Crystal & System & Theory & Remark & Result \\
\hline
atomic Cl adsorbed on TiN(111), with a full layer of O in the places of the next N & areal density of adsorbates: 1.08 nm⁻² & RPBE & an idealized termination; a bond of the surface opens & shortest bond from adsorbate Cl to surface Ti 2.22 Å \\
CH3Cl adsorbed on Si/Ti-terminated C54-TiSi2(131) (axes a < b < c) & - & rev-vdW-DF2 & - & shortest bond from adsorbate Cl to surface Ti 2.53 Å; C-H bond length within the adsorbate 1.09 Å; C-Cl bond length within the adsorbate 1.82 Å \\
SiH2Cl2 on the chlorinated rutile TiO2(110) surface carrying 2.6 terminal and 2.6 bridging Cl atoms per nm² & 0.87 intact molecules per nm² & r2SCAN+rVV10 & at best metastable, as a reacted form is lower in r2SCAN+rVV10 & shortest bond from adsorbate Cl to surface Ti 2.90 Å; largest change in Si-Cl bond length on adsorption 0.028 Å; largest change in Si-H bond length on adsorption -0.008 Å \\
adsorbed HCl on bare Ti(0001) & coverage 0.84 per nm², reacted: split into Cl (on Ti) and H (on Ti), 1 Cl-H bond opened & r2SCAN+rVV10 & the slab's magnetism is unchecked; the slab's magnetism is probably much exaggerated & shortest bond from adsorbate Cl to surface Ti 2.49 Å; shortest bond from adsorbate H to surface Ti 1.96 Å \\
SiHCl3 adsorbed on Si-terminated TiSi(210) (axes b < c < a) & - & rev-vdW-DF2 & some starts fell apart, so it may be short-lived & shortest bond from adsorbate Cl to surface Ti 2.54 Å; shortest bond from adsorbate Si to surface Ti 2.50 Å; shortest bond from adsorbate Si to surface Si 2.90 Å; shortest bond from adsorbate H to surface Ti 1.81 Å; longest Cl-Si bond length within the adsorbate 2.26 Å; Si-H bond length within the adsorbate 1.67 Å \\
Si2Cl6 on the Si/Ti-terminated (0001) surface of Ti5Si3 & - & rev-vdW-DF2 & the program warned about an electronic state; some starts fell apart, so it may be short-lived & shortest bond from adsorbate Cl to surface Ti 2.61 Å; longest Cl-Si bond length within the adsorbate 2.10 Å; Si-Si bond length within the adsorbate 2.38 Å \\